Calculated properties

| Formula | Symmetry | System | Method | Remark | Result |
|---|---|---|---|---|---|
| RuAl | Pm-3m | step along [001] on the (110) surface, unreconstructed, one layer high, from the vicinal (430) surface with terraces 14.7 Å wide, lowest-energy edge termination in PBEsol at midway chemical potentials, whose least coordinated atom is Al with 8 neighbours, with 0.5 more Al atoms per period than the crystal and its terraces would have, for the Al atom with 11 neighbours within 3.09 Å | PBEsol | - | displacement u⊥ from the bulk lattice site (normal to the vicinal plane, positive outwards) 0.02 Å; mean bond-length relaxation (d − d_bulk)/d_bulk 0.3 % |
| gas-phase dissociation MoO(OMe)⁺ → Mo(OMe)⁺ + O | - | - | ωB97M-V//ωB97X-D3(BJ) | not checked against measurements | reaction energy for dissociation at 0 K 6.10 eV |
| α-cristobalite SiO2(101) with 4.9 single silanols per nm² | - | band of the Si-O stretch of OH bonded to Si (mixed with the motion of the slab's own bonds; 2 modes per cell) at the reacting site after the step O-H* + HfBr4 → O-HfBr3* + HBr, 1.6 nm² cell | rev-vdW-DF2 | not checked against measurements; the product may have lower forms | IIR per cell (E ⊥ surface) 26 km/mol |
| bismuth atom replacing selenium in a free-standing 2H-WSe2 monolayer | - | - | HSE06 | the spin is unsure; such sites, shapes and spins missed their lab check | net spin magnetic moment (q = +1) 2 Bohr magnetons |
| elementary step IrHF5* → IrF5* + H* at the Al/Ir-terminated (110) surface of IrAl | - | - | harmonic transition-state theory on rev-vdW-DF2 | this method missed its lab check on barriers | log10 of the forward rate coefficient in s⁻¹ at 200 °C 12.8; log10 of the forward rate coefficient in s⁻¹ at 300 °C 12.8; log10 of the forward rate coefficient in s⁻¹ at 400 °C 12.9; 300 °C reverse rate constant per site at unit coverages, log10(k/s⁻¹) 2.9 |
| amorphous In-Ga-Zn oxide (In:Ga:Zn = 1:3:6) | - | O atom (neighbours Zn at 1.89 Å (which has 2 O), Zn at 1.97 Å (4 O), Zn at 1.99 Å (4 O), Zn at 2.03 Å (4 O); 3.07 Å from the defect) at an O vacancy holding one H (charge 0; as H on metal; the missing O was bonded to 1 Ga and 3 Zn; nearest metals Zn at 1.8 Å, Ga at 1.9 Å, Zn at 2.2 Å, Zn at 2.7 Å and Zn at 3.5 Å) | HSE06 on r2SCAN geometries | a learned potential made the glass; it may ionize in a larger cell; this form is never the stable one in HSE06 | s contribution to the local spin moment in the PAW sphere 0.006 electrons; α minus β p-electron population in the atom's PAW sphere 0.049 electrons |
| gas-phase reaction MoCpEt(CO)3 → MoEt(CO)3 + Cp | - | - | a collision-limit estimate on PBE0-D3(BJ) | not checked against measurements | log10 of an upper bound on the high-pressure rate constant in s⁻¹ at 200 °C -19.3; log10 of an upper bound on the high-pressure rate constant in s⁻¹ at 300 °C -12.2; log10 of an upper bound on the high-pressure rate constant in s⁻¹ at 400 °C -7.3 |
| amorphous oxide of Ga and Zn in the atomic ratio 1:1 | - | O atom (bonded to 1 Ga and 2 Zn; 3.65 Å from the defect) at interstitial H (charge -1; as H on metal; nearest metals Ga at 1.6 Å, Zn at 2.4 Å, Ga at 3.0 Å, Ga at 3.2 Å and Zn at 3.3 Å) | r2SCAN | such values missed their lab check; a learned potential made the glass; usually not the lowest form at this charge | ¹⁷O quadrupolar coupling constant C_Q 5.11 MHz; quadrupolar asymmetry parameter ηQ 0.20 |
| gaseous Sb(NMe2)⁻ | - | doublet, anion of: (dimethylamido)antimony | ωB97X-D3(BJ) | - | zero-point vibrational energy (ZPVE) 2.194 eV |
| rock salt Ga0.75Sc0.25N with compensating vacancies on 4.17% of the cation sites and compensating vacancies on 4.17% of the N sites | - | σ = 0, single SQS configuration, Ga34Sc12N46 | r2SCAN+rVV10 | - | unit-cell volume per cation site 20.19 Å3 |
| Mo(CO)2(a) → Mo(CO)(a) + CO(a) on nitrogen-precovered molybdenum (110) at 10.7 N nm⁻² | - | simulation cell of 1.12 nm² in the surface plane | r2SCAN+rVV10//rev-vdW-DF2 | this method puts whole depositions too far uphill; the surface itself rearranges; the layer has a lower arrangement that the search missed | ΔrE for separately adsorbed species -0.30 eV |
| Lu-Ta co-doped m-ZrO2 (P21/c), 3.12 cat% Lu and 3.12 cat% Ta | - | σ = 0, single SQS configuration, Zr30LuTaO64 | r2SCAN | not checked against measurements | mean electronic dielectric constant 4.86 |
| Si(100)-(2×1), with one OH and one H on each dimer, and every OH on the same side of the row | - | reaction O-H* + SiH(NMe2)3 → O-SiH(NMe2)2* + HNMe2 (first ligand exchange), 1.18 nm² cell | r2SCAN+rVV10 | its k-points omit Γ, so the gap may be too wide | slab ε_LUMO referenced to the vacuum level (after the step, any evolved gas removed) -2.91 eV |
| gas-phase reaction B(OH)3 → B(OH)2 + OH | - | - | a collision-limit estimate on PBE0-D3(BJ) | not checked against measurements | log10 of an upper bound on the high-pressure rate constant in s⁻¹ at 200 °C -47.1; log10 of an upper bound on the high-pressure rate constant in s⁻¹ at 300 °C -35.6; log10 of an upper bound on the high-pressure rate constant in s⁻¹ at 400 °C -27.5 |
| a-InGaZnO4 at a low density of 4.75 g/cm³ | - | O atom (neighbours Ga at 1.84 Å (which has 3 O), In at 2.12 Å (5 O), In at 2.13 Å (6 O); 2.94 Å from the defect) at an O vacancy (charge 0; the missing O was bonded to 2 Ga and 1 Zn; nearest metals Zn at 1.3 Å, Ga at 1.6 Å, Ga at 1.7 Å, Ga at 3.5 Å and In at 3.8 Å), 1 eV line broadening, absolute energy scale set by the measured peak of ZnO | r2SCAN with half a core hole | such values missed their lab check; a learned potential made the glass | oxygen K-edge XAS onset (0.25 Mb cross-section threshold) 531.59 eV; center of mass of the O K-edge XAS spectrum between 528 and 548 eV 538.64 eV; oxygen K-edge absorption peak energy (1st of 4 peaks) 533.9 eV; O K-edge photoabsorption peak location (no. 2 of 4) 536.6 eV; position of the 3rd of 4 oxygen K-edge X-ray absorption peaks 538.2 eV; energy position of peak 4 of 4 in the O K-edge X-ray absorption near-edge structure 540.3 eV |
| gaseous InFCl2 | - | name: dichlorofluoroindium | B2GP-PLYP-D3(BJ)//ωB97X-D3(BJ) | not checked against measurements | vertical IE 12.04 eV; adiabatic ionization energy 11.34 eV; VEA 1.24 eV; adiabatic electron affinity 2.44 eV; vertical detachment energy of the anion 3.50 eV |